DFT results

1. Ge4 Ni2 Pt1 Ru1 (Pm, monoclinic): r2SCAN density of states within about 0.2 eV of the Fermi level 0.267 states/eV per atom
2. WMoN2 (P-3m1), +2% biaxial strain in the (0001) plane: PET-OMat-S (machine-learned potential) energy relative to the unstrained cell 15.94 meV/atom, mean in-plane stress, positive in tension 12.00 GPa
3. stishovite (SiO$_2$) (P4$_2$/mnm, tetragonal): PBE energy relative to the P3221 structure 185.7 meV/atom
4. Ti2Ni3C4 (P63/mmc): PBE volume 9.9 Å³/atom